Calculated properties

Formula  Space group  Case  Method  E_form [eV per atom]
Ba2O3Zn  C2/c  -  PBEsol  -2.30
HfISe  P4_2/mmc  -  r²SCAN+rVV10  -1.25
InNi2O6Sb  R3  -  r²SCAN+U  -1.58
Bi24ZrSb7Se48  P1  -  r²SCAN+rVV10  -0.41
Pd2AgGa  P4/mmm  -  r2SCAN  -0.45
AsKZn  P4/nmm  -  r²SCAN+rVV10  -0.56
Y10Pb4C3  I4/mmm  -  r2SCAN  -0.74
BaN2Ti  P4/nmm  -  HSE06  -1.38
Mo2TaTi2  I4/mmm  -  r2SCAN  -0.08
Y35BiMo6O72  P1  -  r2SCAN  -3.50
In31PS16Se32  Cm  -  HSEsol  -0.57
Ag8Ge4Hg3OsS8Te8  P1  -  r²SCANh  -0.14
SiTeY2  I4_1/amd  -  r2SCAN  -1.25
AuC16Si15  Cm  -  r2SCAN  -0.09
cubic antiperovskite Ba3OSn  -  -  r²SCAN+rVV10  -1.67
Ag2CdSnTe4  I-4  no spin  HSE06+D3  -0.21